Computed values

At the r2SCAN level, Tl substituting for In (site 2 of 2) in CsYIn2Cl6 (R3) (1 in 6) (remark: doubtful: it includes the strain energy of another functional's geometry) shows a ΔE$_{sub}$ of -0.55 eV.